{"compound": "BaSrZrSnO6", "space_group": "I4/mmm", "method": "MACE-MPA-0 (machine-learned potential)", "remark": "doubtful: the cell and its end members may not have kept one structure", "Ba2ZrSnO6–Sr2ZrSnO6 mixing energy (P4/mmm endmembers as reference) [meV/atom]": 2.641}